orthorhombic Ba$_3$Ag$_3$Cd$_2$InGe$_6$ (F222, orthorhombic) was studied in r²SCAN, where its density equals 6.933 g/cm³, its mean distance to the nearest neighbour equals 2.826 Å, its lattice constant a equals 6.568 Å, its lattice constant b equals 11.21 Å, its lattice constant c equals 19.66 Å and its mean distance from the In site to its 4 nearest neighbours equals 2.788 Å.